At the DFT (r2SCAN) level, a Si dangling bond (backed by three O) with added NH2 near the interface of SiO2 on Si(110) (4.3 Å from interface 2 on the amorphous SiO2 side) (remark: one site in one model; the site was built around H, so may be tight; a lower structure may be missing; not checked against measurements) shows a binding energy with respect to a gas-phase NH2 radical, positive when bound, with charge q = 0 before and after of 4.95 eV, a binding energy of NH2 (positive for bound) referenced to the free NH2 radical, EF at the valence-band maximum of Si of 4.41 eV, a ΔEb (positive if bound) vs. free •NH2, EF = (E_VBM + E_CBM)/2 of Si of 4.79 eV and a NH2 binding energy vs. the free radical, positive when bound, EF at the Si CBM of 4.95 eV.

According to HISS, a near-interface Ga dangling bond (3 × N back bonds) with NH2 added, Si3N4 on polar Al0.25Ga0.75N faces (0.6 Å into Al0.25Ga0.75N from its metal-face (0001) plane, which forms interface 1 with Si3N4) (remark: one site in one model; the site was built around H, so may be tight; a lower structure may be missing; the passivant also bonds to other atoms; its depth differs with its charge; not checked against measurements) has a binding energy with respect to a gas-phase NH2 radical, positive when bound, with charge q = 0 before and after of 4.74 eV and a ΔEb (positive if bound) vs. free •NH2, EF = (E_VBM + E_CBM)/2 of Al0.25Ga0.75N of 3.67 eV.